Calculated properties

1. In at the Σ7 (0001) twist boundary in hexagonal close-packed Ru, one solute per 1.33 nm² of GB, occupying the Ru site that is most compressed: DFT-r2SCAN (remark: this method missed its lab check) E_seg vs. substitutional solute in bulk Ru (E_seg < 0: segregation favored) -0.07 eV